Task: estimate the r2SCAN+rVV10 result for the etch step (*O)2SiF2 + HCl(g) → (*O)SiClF2 + *OH (HCl breaking the Si-O back bond) on α-quartz SiO2(0001) with 9.7 × 10¹⁴ F atoms/cm² (1.44 nm² supercell) (remark: so low a frequency is only rough).
Answer: ν_imag(TS) (lower bound) 176 cm⁻¹